DFT results

[HISS] Fe1 La1 O3 (Pnma), arsenic incorporated on the oxygen sublattice (As_{O}) (5-fold site), substitution level 1/24: cell spin magnetic moment = 31 Bohr magnetons, maximum site-projected spin moment = 4.189 Bohr magnetons
[SCAN+rVV10] chalcopyrite MgGeAs2, niobium incorporated on the magnesium sublattice (Nb_{Mg}), substitution level 1/10: cell spin magnetic moment = 1 Bohr magnetons, maximum site-projected spin moment = 0.661 Bohr magnetons